formula	symmetry	system	theory	remark	result
BeHgZn2Te4	Pm	-	GGA-PBEsol	-	hole eff. mass (directional harmonic avg.) 0.196 m_e
InAl2As2Sb	Imm2	-	GGA-PBEsol	doubtful	hole eff. mass (directional harmonic avg.) 0.404 m_e
γ-Ge3N4	Fd-3m	-	GLLB-SC	doubtful	hole eff. mass (directional harmonic avg.) 0.885 m_e
CdTiN2	R-3m	-	GGA-PBEsol	-	hole eff. mass (directional harmonic avg.) 0.313 m_e
Li2BaSrCl6	P4/mmm	-	PBE+D3	-	hole eff. mass (directional harmonic avg.) 0.954 m_e
InGaScAlO6	Cm	biaxially strained by -1.2% in the (001) plane	BLYP	doubtful	hole eff. mass (directional harmonic avg.) 2.916 m_e
Ca2BiNbO6	I4/m	-	GGA-PBEsol	-	hole eff. mass (directional harmonic avg.) 0.441 m_e
NaAuSe	Cmme	-	rev-vdW-DF2	-	hole eff. mass (directional harmonic avg.) 1.003 m_e
Na4H3F	Pm-3m	+0.5% uniaxial strain along [110]	rev-vdW-DF2	doubtful	hole eff. mass (directional harmonic avg.) 1.484 m_e
BeCd3S2Se2	P3m1	biaxially strained by +0.5% in the (11-20) plane	PW91	-	hole eff. mass (directional harmonic avg.) 0.369 m_e
AgLiNb2O6	R3	-	mBJ	doubtful	hole eff. mass (directional harmonic avg.) 2.637 m_e
CsRbAgBiCl6	F-43m	-	LDA	-	hole eff. mass (directional harmonic avg.) 0.413 m_e
MgZnO2	P3m1	+2% biaxial strain in the (10-10) plane	GGA-PBE	doubtful	hole eff. mass (directional harmonic avg.) 0.759 m_e
hexagonal YAlO3	P63/mmc	-0.8% [1-100] uniaxial strain	GGA-PBEsol	-	hole eff. mass (directional harmonic avg.) 1.163 m_e; total energy per atom referenced to zero strain 0.442 meV/atom; axial stress under uniaxial loading (tensile positive) -1.431 GPa
SrAl2TiO6	R32	-	LDA	-	hole eff. mass (directional harmonic avg.) 1.302 m_e
Li2TaSbO6	R3	-	PBEsol+U	doubtful	hole eff. mass (directional harmonic avg.) 1.797 m_e